Computed values

Calculations on the Zn_Cd defect (next to 3 S and 1 Te) in Cd3S2Te in No. 8 (substitution level 1/15) with r²SCAN yield a theoretical largest E_g near the Fermi energy of 0.981 eV and a theoretical E_LUMO − E_HOMO of 0.981 eV.